First-principles data

[TASK on r2SCAN geometries] Pb-doped β-Ga2O3 (C2/m, 1.67% of Ga sites substituted, 6.3×10²⁰ cm⁻³), neutral dopant in a periodic supercell, site coordinated by 6 O, undoped r2SCAN lattice parameters, Cs site symmetry, without SOC (remark: not checked against measurements; another form is close in energy, and other methods may prefer it): computed mean energy of the majority-spin impurity band in the gap (above the valence band edge) = 2.38 eV, computed bottom of the majority-spin impurity band in the gap (above the valence band edge) = 2.33 eV, computed top of the majority-spin impurity band in the gap (above the valence band edge) = 2.40 eV, filling of the majority-spin impurity band in the gap = 100 %, share on Pb of the majority-spin impurity band in the gap = 39 %, share on Pb's neighbors of the majority-spin impurity band in the gap = 51 %
[HSE06 (relaxed in HSE06)] intact N2 molecule in the interstitial space of amorphous In–Ga–Zn oxide (In/Ga/Zn = 1/1/2), adjacent to a void, where the charge 0 state is an N2 molecule with no metal bound to either N, Fermi energy at the conduction band edge, relative to gaseous N2 (remark: a learned potential made the glass; not checked against measurements; without dispersion; one site in one model): formation energy (charge 0) = 0.98 eV
[transition-state theory on r2SCAN+rVV10] otherwise clean Si0.5Ge0.5(001)-2×1, strained to the lattice of Si (−2.0%), reaction BCl* → B* + Cl* (decomposition of an adsorbed fragment; the group's Cl moves to a surface Si atom that is two bonds from its site) bridging the two atoms of one dimer (Si and Si), 2.36 nm² cell (remark: this method missed its lab check on barriers; may be too high, as neighbouring dimers tilt alike at a saddle; one random arrangement of the alloy): log10 of the rate constant of crossing the barrier in s⁻¹ (400 °C) = 4.5, log10 of the rate constant of crossing the barrier in s⁻¹ (600 °C) = 6.3, log10 of the rate constant of crossing the barrier in s⁻¹ (800 °C) = 7.5, log10 of the rate constant of crossing the barrier in s⁻¹ (1000 °C) = 8.3
[hybrid DFT (HSE06)] N_O with added H near the a-Al2O3/a-InGa3Zn2O8 interface, a-InGa3Zn2O8 side of interface 1, d = 0.2 Å (remark: one site in one model; a nearby site is lower; a lower state of another sort isn't counted; includes a wider rearrangement of the stack; an unsure charge correction; the passivant doesn't stay bonded at the defect; its depth differs with its charge; not checked against measurements): binding energy (positive if bound) relative to interstitial H 5.5 Å into the amorphous InGa3Zn2O8 (Fermi level at the VBM of amorphous InGa3Zn2O8) = 0.57 eV
[RPBE//r2SCAN+rVV10] β-ZrF4(100) + 1 ZrF4 unit, reaction Zr* + 4 F* + 3 HNMe2(g) → ZrF(NMe2)3(g) + 3 HF(g) at the added Zr atom (originally bonded to 6 F), simulation cell with a 1.54 nm² cross-section parallel to the surface (remark: r2SCAN+rVV10 missed its lab check on which materials etch): overall reaction energy per atom removed = 3.64 eV
[hybrid DFT (HSE06)] HfZrO4 (Pc), Y on Zr's site next to a vacancy of O, polar orthorhombic phase, Hf and Zr in alternate (001) planes, charge 0, spin 1/2, on the O site with 1 Hf and 2 Zr at a mean 2.11 Å, about C1 symmetry, nucleus: O with 2 Zr at 2.06 to 2.28 Å and 2 Hf at 2.13 to 2.25 Å, 5.48 Å from the atom with the most spin: isotropic ¹⁷O hyperfine coupling a = -9.77 MHz, axial ¹⁷O hyperfine coupling b (A∥ = a + 2b) = -1.64 MHz, quadrupole coupling eQVzz/h of ¹⁷O = -1.12 MHz, field-gradient asymmetry η = 0.25, net spin on the atom (in its Voronoi cell) = 0.010 electrons, net s spin on the atom (in its PAW sphere) = 0.001 electrons
[hybrid DFT (HSE06)] interstitial O near the interfaces of the HfO2/SiO2/Si(110) structure, within the amorphous SiO2 layer, 0.0 Å from its boundary with the upper (110) face of Si (interface 1), q = +2: bound to 2 Si, q = 0: bound to 2 Si (remark: one site in one model): net spin moment (charge state 0) = 0.00 μB, length of the O atom's shortest bond, to Si (charge state 0) = 1.615 Å, intrinsic atomic orbital (IAO) charge of the O atom (charge state 0) = -0.90 e
[DD-RSH-CAM] rhombohedral perovskite lanthanum aluminum oxide, Co_i (remark: this charge state isn't settled): distance from the Co atom to its nearest neighbour, O (charge +5) = 1.77 Å, distance from the Co atom to its nearest neighbour, O (charge +3) = 1.78 Å, distance from the Co atom to its nearest neighbour, O (charge +2) = 1.81 Å, distance from the Co atom to its nearest neighbour, O (charge +1) = 1.91 Å, distance from the Co atom to its nearest neighbour, O (charge 0) = 2.03 Å, distance from the Co atom to its nearest neighbour, O (charge -1) = 2.04 Å
[optB88-vdW//rev-vdW-DF2] adsorbed N atom on N-precovered Ir(111), precoverage 5.8 × 10¹⁴ cm⁻², 1.03 nm² of surface per periodic cell (remark: the same calculation in rev-vdW-DF2 missed its lab check on clean surfaces): formation energy (against NH3(g) and H2(g)) = 1.42 eV, change in adsorption energy from the clean surface (positive if weaker) = 0.91 eV
[hybrid DFT (HSE06)] rocksalt magnesium monoxide, Ti_Mg-H_i complex, charge -1, spin 1, about C3v symmetry, nucleus: O with 6 Mg at 2.09 to 2.12 Å, 3.61 Å from the atom with the most spin, mean of 3 alike: isotropic ¹⁷O hyperfine coupling a = -0.26 MHz, axial ¹⁷O hyperfine coupling b (A∥ = a + 2b) = -0.31 MHz, quadrupole coupling eQVzz/h of ¹⁷O = 0.12 MHz, net spin on the atom (in its Voronoi cell) = 0.003 electrons, net p spin on the atom (in its PAW sphere) = 0.001 electrons
[DD-PBE0 on HSE06 geometries] wurtzite GaN (P63mc), Li on Ga's site next to S on N's site, charge +1, spin 1, about Cs symmetry: net spin on all the Ga atoms = -0.01 electrons, net spin on all the Li atoms = 0.06 electrons, net spin on all the N atoms = 1.87 electrons, net spin on all the S atoms = 0.08 electrons
[DFT (r2SCAN)] ZrN (Fm-3m), under a constant hydrostatic pressure of 4 GPa, in shear on (110) along [1-10], other stresses relaxed, stress and strain counted from the hydrostatic state: distance between the Zr-N neighbours that the load stretches most (at 0% shear strain) = 2.282 Å, distance between the Zr-N neighbours that the load stretches most (at 1.4% shear strain) = 2.298 Å, distance between the Zr-N neighbours that the load stretches most (at 3.5% shear strain) = 2.324 Å, distance between the Zr-N neighbours that the load stretches most (at 7% shear strain) = 2.373 Å, distance between the Zr-N neighbours that the load stretches most (at 10.5% shear strain) = 2.426 Å
[hybrid DFT (HSE06)] orthorhombic disilicon dinitride oxide (Si2ON2) (Cmc21), Ir_Si: zero phonon line (electron capture at charge 0) = 3.30 eV, relaxation energy (electron capture at charge 0) = 1.04 eV, mean phonon energy (electron capture at charge 0) = 84 meV, classical barrier to nonradiative capture (electron capture at charge 0) = 1.23 eV, emission peak if radiative (electron capture at charge 0) = 2.26 eV, emission width at 300 K (electron capture at charge 0) = 0.72 eV
[DFT (r2SCAN)] amorphous In-Zn-O with In:Zn = 1:2, O atom (bonded to 1 In and 2 Zn; to 2 In and 2 Zn without the defect; 2.56 Å from the defect) at an O vacancy with two H 4.1 and 4.2 Å away (charge 0; as two H on metals; the missing O was bonded to 4 In; the metals nearest to the vacant site are In at 2.3 Å, In at 2.6 Å, In at 2.6 Å, In at 2.8 Å and Zn at 3.0 Å) (remark: such values missed their lab check; a learned potential made the glass): quadrupole coupling C_Q of ¹⁷O = 4.44 MHz, field-gradient asymmetry η = 0.85
[HSE06 ΔSCF on r2SCAN geometries] amorphous Ga-Zn-O with Ga:Zn = 1:2, Ga atom (with a share of the trapped electrons; neighbours O at 1.90, 1.93 and 1.98 Å; nearest metal Zn at 2.46 Å; 1.5 Å from the defect) at an O vacancy (charge 0; the missing O was bonded to 1 Ga and 2 Zn; nearest metals Ga at 1.5 Å, Zn at 1.5 Å, Zn at 1.9 Å, Ga at 3.0 Å and Zn at 3.3 Å) (remark: not checked against measurements; a learned potential made the glass): core-level Ga 2p binding-energy shift (relative to its element's mean in the defect-free film) = -0.52 eV
[HSE06 ΔSCF on r2SCAN+rVV10 geometries] hydroxylated monoclinic HfO2 (-111) facet with 2.3 terminal OH and 2.3 μ-OH groups per nm², N atom (in C9H16HfN2; bonded to 2 C and Hf, and to Hf of the surface; N-C 1.38 to 1.47 Å, N-Hf 2.30 Å, N-surface Hf 2.37 Å) of the adsorbed product of the step O-Hf(C5H5)(NMe2)2* + O → O-Hf(C5H5)(NMe2)(NMeCH2)* + OH (earlier: HfCp(NMe2)3 binds at O-H and loses NMe2 as HNMe2), θ = 0.76 nm⁻² (remark: not checked against measurements; the product may have lower forms): core-level N 1s binding-energy shift (relative to N bonded to 2 C and Hf in gaseous HfCp(NMe2)3, a mean over 3 such atoms) = 0.79 eV